Calculated properties

With r2SCAN, we obtain for molybdenum substituting for indium (Mo_In) in c-In₂O₃ (C2-symmetric In site, q = +2, 1 unpaired electron(s)) an on-site force constant of Mo (softest direction) of 28.1 eV/Å², an on-site force constant of Mo (intermediate direction) of 31.2 eV/Å² and an on-site force constant of Mo (stiffest direction) of 33.8 eV/Å².